Simulation summary

When In2Ga6As6BiP (Pm) is calculated with DFT-PBEsol, the DOS within ~0.4 eV of EF is 0.084 states/eV per atom and the energy of mixing ΔE_mix (reference states: InGa3As3P and InGa3As3Bi, both in space group R3m) is 12.40 meV atom⁻¹.
When a (0001) slab of Al2CoFe4 (R-3m) (d_slab = 11.5 Å) is calculated with hybrid DFT (HSE06), the calculated band gap is 0.0 eV.
We ran rSCAN on PtNiCoSi3 (Pm) (remark: doubtful: it includes the strain energy of another functional's geometry) and found that its E_form is -0.4 eV per atom.
We ran DFT (LDA) on a Li dopant on a Sn site (Li_Sn) in SnCd3Se4 (I-42m) (1 out of 4) (remark: doubtful: it includes the strain energy of another functional's geometry) and found that its substitution energy E_sub is -2.2 eV.
When the (010) surface of Y6ZnSe5 (C2/m) (6.1 Å film) is calculated with DFT-PBEsol, the DOS within ~0.2 eV of EF is 0.558 states/eV per atom.
We ran OFR2 on Ti2SiWC4 (Cm) and found that its DOS within ~0.4 eV of EF is 0.297 states/eV per atom.
We ran DFT (r2SCAN) on the (001) surface of Al2V2O7 (C2/c) (14.5 Å film) and found that its average nearest-neighbor distance ⟨dNN⟩ is 1.779 Å, its slab thickness d between the centres of the outermost atoms is 13.07 Å and its closest atom–atom distance is 1.722 Å.
We ran BEEF-vdW on WInO4 (Cmmm) and found that its DOS within ~0.2 eV of EF is 0.204 states/eV per atom.
We ran DFT-PBEsol on a B dopant on a C site (B_C) (site 1 of 2) in LaNaC2O6 (Pmc2_1) (1 out of 8) (remark: doubtful: the moment doesn't fit the electron count, so bands are partly filled on this k-mesh) and found that its calculated widest DOS gap near the Fermi level EF is 4.300 eV and its calculated highest occupied to lowest unoccupied eigenvalue gap is 0.000 eV.
When a neutral Sn self-interstitial (Sn_i) in SnInLaCa (F-43m) (supercell size: 32 atoms, reference: pure elements) is calculated with PET-MAD-S 1.6 (machine-learned potential), the defect formation energy is 1.1 eV.
We ran hybrid DFT (HSE06) on SnGe3SeTe3 (Cm) and found that its calculated widest DOS gap near the Fermi level EF is 0.442 eV and its calculated highest occupied to lowest unoccupied eigenvalue gap is 0.442 eV.
We ran TM on CaGaAl2 (Pnma) and found that its DOS within ~0.4 eV of EF is 0.339 states/eV per atom.